crystal & functional & Hf–F interatomic distance for the bond that reacts in the first reactant [angstrom] & Mayer's bond order for the reacting hafnium-fluorine bond in the first-listed reactant & Hirshfeld charge of Hf in the first reactant [e] & reacting Si-H bond distance in reactant 2 [angstrom] & BO_Mayer(Si–H) of the reacting bond in reactant 2 & Hirshfeld atomic charge q(Si) in the second reactant [e] \\
\hline
the gas-phase ligand exchange HfH3F + SiH4 → HfH4 + SiH3F & ωB97X-D3(BJ) & 1.89 & 1.04 & 0.81 & 1.48 & 0.96 & 0.29 \\